Computed values

| formula | symmetry | case | method | remark | result |
|---|---|---|---|---|---|
| monoclinic Sr5Ca3Si4 | Pm | neutral Si vacancy (site 1 of 4), vs. pure elements, 24 atoms/cell | HSE | doubtful: it includes the strain energy of another functional's geometry | formation energy 2.71 eV |
| trigonal Cs2LaLuS4 | P-3m1 | neutral La vacancy, 32-site supercell | GGA-PBEsol | - | calculated largest spacing between adjacent energy levels near the Fermi level 2.027 eV; calculated occupied-unoccupied gap 0.000 eV |
| orthorhombic BaSrRh2Co2Sn4 | Imma | - | PET-OMat-S (machine-learned potential) | - | Voigt–Reuss–Hill shear modulus 28.29 GPa; Hill Young's modulus EH 75.36 GPa; max. Γ phonon freq. (computed cell) 200.1 cm^-1; mixing enthalpy with respect to P4/nmm BaRhCoSn2 and P4/nmm SrRhCoSn2 3.118 meV atom⁻¹; Voigt-Reuss-Hill Poisson ratio ν_VRH 0.332; polycrystalline P-wave velocity 3.840 km/s |
| tetragonal NiGe4(101) surface | P4/nbm | film 3.8 angstroms in thickness | GGA-PBEsol | doubtful | density of states N(E) averaged over approximately EF ± 0.2 eV 0.564 states/eV per atom |
| Ca2Ir4ZnGa3 | P-4m2 | neutral Ga-on-Ir antisite (site 3 of 3), 30-atom cell | MS-B86bl | - | density of states N(E) averaged over approximately EF ± 0.4 eV 0.442 states/eV per atom |
| hexagonal RaO(11-20) surface | P63/mmc | film 3.9 angstroms in thickness | r2SCAN+SOC | doubtful: it includes the strain energy of another functional's geometry | surface energy per unit area 0.31 J/m^2 |
| trigonal IrSn | P-3m1 | Lu substitutional on Sn, 1/18 substitution | r²SCAN | - | substitutional energy -0.99 eV |
| rhombohedral Sr2MgZn | R3m | Sn substitutional on Mg, 1/7 substitution | rVV10 | - | density of states N(E) averaged over approximately EF ± 0.4 eV 0.920 states/eV per atom |
| cubic BaZrO3 | Pm-3m | Hf substituting for Ba, 1 in 8 | GGA-PBEsol | - | cell length a 4.168 angstrom; mean dopant-site bond length (CN = 12) 2.759 angstrom; volume change per atom -0.958 % |
| Ba2OsH6 | Fm-3m | - | r²SCAN | - | calculated largest spacing between adjacent energy levels near the Fermi level 2.232 eV; calculated occupied-unoccupied gap 2.232 eV |
| Ti5Cr | Cmmm | (100) surface, 4.5 Å film | r²SCAN | - | density of states N(E) averaged over approximately EF ± 0.2 eV 1.635 states/eV per atom |
| orthorhombic SrPdIn(001) surface | Pnma | film 8.5 angstroms in thickness | vdW-DF-cx | - | calculated energy gap 0.00 eV |